Computed values

r²SCAN gives the (10-11) surface of Co5Te6 (R-3) (16.2 Å film) a mean NN distance of 2.498 Å, a height difference between the highest and lowest nuclei in the film of 15.15 Å and a minimum distance between any two atoms of 2.383 Å.
HSE predicts that Ca$_2$WO$_5$ (001) (C2) (10.7 Å film) has a mean NN distance of 1.948 Å, a height difference between the highest and lowest nuclei in the film of 8.692 Å and a minimum distance between any two atoms of 1.780 Å.
HSE predicts that the (001) surface of KAt (Fm-3m) (14.4 Å film) has a mean NN distance of 3.635 Å, a height difference between the highest and lowest nuclei in the film of 11.09 Å and a minimum distance between any two atoms of 3.605 Å.
GGA-PBEsol gives a (10$\bar{1}$0) thin film of Y$_3$CuAl$_5$ (about 12 Å thick (on the ordered crystal's own axes), with La for the outermost Y) a mean NN distance of 2.746 Å, a thickness d from the bottommost to the topmost atom of 11.21 Å and a nearest-neighbor distance between a substituted site and the rest of the film of 2.907 Å.
GGA-PBEsol predicts that GdCu$_2$Si$_2$ (100) (I4/mmm) (4.0 Å film) has a mean NN distance of 2.452 Å, a height difference between the highest and lowest nuclei in the film of 2.201 Å and a minimum distance between any two atoms of 2.334 Å.
GGA-PBEsol predicts that Pd$_3$NiCu$_2$ (110) (P4/mmm) (8.3 Å film) has a mean NN distance of 2.527 Å, a height difference between the highest and lowest nuclei in the film of 6.199 Å and a minimum distance between any two atoms of 2.500 Å.
r²SCAN gives the (001) surface of Y2Nb2C3 (C2/m) (10.9 Å film) a mean NN distance of 2.199 Å, a height difference between the highest and lowest nuclei in the film of 8.935 Å and a minimum distance between any two atoms of 2.011 Å.
r²SCAN predicts that BaRu$_2$O$_6$ (100) (Pbam) (12.0 Å film) has a mean NN distance of 1.972 Å, a height difference between the highest and lowest nuclei in the film of 11.06 Å and a minimum distance between any two atoms of 1.818 Å.
r²SCAN gives the (110) surface of Mg3Rh2Cu (P4/mmm) (8.9 Å film) a mean NN distance of 2.626 Å, a height difference between the highest and lowest nuclei in the film of 6.975 Å and a minimum distance between any two atoms of 2.585 Å.
r²SCAN predicts that the (11-20) surface of TiWN2 (P3m1) (6.1 Å film) has a mean NN distance of 1.932 Å, a height difference between the highest and lowest nuclei in the film of 5.180 Å and a minimum distance between any two atoms of 1.867 Å.
r²SCAN gives Ba$_2$Ag$_3$In$_6$ (10$\bar{1}$0) (P$\bar{6}$2m) (7.4 Å film) a mean NN distance of 2.902 Å, a height difference between the highest and lowest nuclei in the film of 5.068 Å and a minimum distance between any two atoms of 2.658 Å.
r²SCAN gives FeRh$_2$In (110) (Fm$\bar{3}$m) (8.7 Å film) a mean NN distance of 2.590 Å, a height difference between the highest and lowest nuclei in the film of 7.227 Å and a minimum distance between any two atoms of 2.546 Å.
HSE predicts that the (010) surface of Ga2AlBAs4 (Cm) (9.6 Å film) has a mean NN distance of 2.251 Å, a height difference between the highest and lowest nuclei in the film of 8.493 Å and a minimum distance between any two atoms of 2.046 Å.
r²SCAN gives SrCaSi$_4$ (100) (I$\bar{4}$m2) (4.3 Å film) a mean NN distance of 2.543 Å, a height difference between the highest and lowest nuclei in the film of 2.811 Å and a minimum distance between any two atoms of 2.314 Å.
HSE06+D3 gives a sheet of YFBr2 (Immm) (1 layer) a mean NN distance of 2.482 Å, a thickness d from the bottommost to the topmost atom of 3.844 Å, a length of lattice vector a of 4.096 Å and a lattice parameter b of 4.311 Å.
HSE gives trirutile-type nickel tantalate (100) (4.7 Å film) a mean NN distance of 1.873 Å, a height difference between the highest and lowest nuclei in the film of 4.399 Å and a minimum distance between any two atoms of 1.803 Å.